Ruddlesden-Popper Rb₃Cd₂Cl₇, CB electrons / r²SCAN + spin-orbit coupling / Seebeck coefficient at 600 K (doping 1e+18 per cm³) -506 μV/K / Seebeck coefficient at 600 K (doping 1e+19 per cm³) -309 μV/K / Seebeck coefficient at 600 K (doping 1e+20 per cm³) -125 μV/K
CaGa₂As₂ (space group R3̄m, rhombohedral), CB electrons / r²SCAN + spin-orbit coupling (remark: The undoped crystal's own electrons and holes change the coefficient by 10 μV/K or more up to 10¹⁸ per cm³ at 300 K, up to 10¹⁹ at 600 K and up to 10¹⁹ at 900 K, and the second set's often at heavier doping and lower temperature too. Those values hang on the gap, and on giving electrons and holes the same relaxation time. r2SCAN usually makes a gap too narrow. HSE06 gives these bands a gap of 0.38 eV) / highest power factor over relaxation time (300 K) 16 ×10¹⁰ W/(m K² s) / highest power factor over relaxation time (600 K) 45 ×10¹⁰ W/(m K² s) / highest power factor over relaxation time (900 K) 80 ×10¹⁰ W/(m K² s)